AgC₄N₃ (No. 46), freestanding sheet, 1 layer
functional: HISS
calculated band gap: 5.32 eV

ScSbSe2Te (Cm), sheet, 2 layers
functional: r2SCAN+D3(BJ)
calculated band gap: 0.25 eV

PtNi₂Ge₄(101̄1) (No. 166), 9.8 Å film
functional: r²SCAN
calculated band gap: 0.00 eV

ordered In₀.₆Ga₀.₄P₀.₂As₀.₈(010) (No. 8), 8.3 Å film
functional: optPBE-vdW
calculated band gap: 1.00 eV

BaSbAs (No. 156)
functional: HSE06
calculated band gap: 0.00 eV

PdAu₄SnAs₂ (No. 71)
functional: HSE06
calculated band gap: 0.00 eV

Mg5ZnSc3As6 (R3)
functional: HSE06
calculated band gap: 0.00 eV

Pd3Au3Ga2 (P-62m), (10-10) surface, 12.2 Å film
functional: HSE06
calculated band gap: 0.00 eV

Co₂Ga₂Ge(101̄0) (No. 164), 3.4 Å film
functional: HISS+SOC
calculated band gap: 0.00 eV

PdSe, (112̄0)-cut slab, about 11 Å thick
functional: optB88-vdW
calculated band gap: 0.00 eV

WSi₂C₃(100) (No. 119), 9.3 Å film
functional: HSE06
calculated band gap: 0.00 eV

Sc₂CSe (No. 160)
functional: LDA
calculated band gap: 0.65 eV

PbSnSSe (No. 6)
functional: HISS
calculated band gap: 1.18 eV

Nb₂Rh(100) (No. 140), 6.2 Å film
functional: r²SCAN
calculated band gap: 0.00 eV

Sc₃Cu₂AgSe₆ (No. 162)
functional: LDA
calculated band gap: 0.21 eV

ordered SrSnZn₀.₅Cd₀.₅Sb₂ (No. 8)
functional: GGA-PBEsol
calculated band gap: 0.00 eV